- AlCuSiSe$_{4}$ (space group I$\bar{4}$), +3% biaxial strain parallel to (001), zero out-of-plane strain: PET-OMat-S (machine-learned potential) total energy per atom referenced to zero strain 10.80 meV per atom, ⟨σ$_{∥}$⟩ (tension positive) 2.296 GPa
- Ni$_{8}$GeSi$_{7}$ (space group Pm), uniaxially strained by +1.5% along [100]: r²SCAN (remark: doubtful) total energy per atom referenced to zero strain 1.638 meV per atom